DFT results

GaN: GaN with 1 Mg, 2 O and 1 H added, and 1 N removed, in charge state −2, structure df9ec6 was studied in PBEsol, where its energy from the start equals -1.14 eV. Within PBEsol, Si: the Si(001) surface with 1 B and 2 Si added, structure ac90ab is found to have an energy from the start of -0.44 eV. Within PBEsol, HfO2: polar orthorhombic HfO2 with 1 C and 1 La added, and 1 Hf and 2 O removed, in charge state +1, structure 6b44ff is found to have an energy from the start of -0.75 eV. Within r2SCAN, In2O3: In2O3 with 1 N and 2 H added, in charge state −1, structure 012824 is found to have an energy from the start of -2.14 eV. Within PBEsol, SiC: 4H-SiC with 2 Al and 1 C added, and 3 Si removed, in charge state −2, structure cc5f8c is found to have an energy from the start of 0.09 eV. Within PBEsol, Ge: germanium with 2 C and 1 P added, and 4 Ge removed, in charge state +1, structure 1a4364 is found to have an energy from the start of 0.21 eV. Al2O3: α-Al2O3 with 1 C and 1 H added, and 1 Al and 2 O removed, in charge state +2, structure ec1aa0 was studied in PBEsol, where its energy from the start equals -1.53 eV. TiN: the TiN(001) surface with 1 N, 1 Si and 1 Ti added, structure 5eaa61 was studied in PBEsol, where its energy from the start equals -3.58 eV. SiO2: α-quartz with 1 N and 3 H added, in charge state +1, structure 74dbec was studied in r2SCAN, where its energy from the start equals -6.55 eV. MgO: MgO with 1 C and 2 H added, and 1 Mg removed, in charge state +2, structure b68243 was studied in r2SCAN, where its energy from the start equals -1.12 eV. Within PBEsol, MoS2: monolayer MoS2 with 2 O and 2 H added, and 2 S removed, structure de0bed is found to have an energy from the start of -0.89 eV.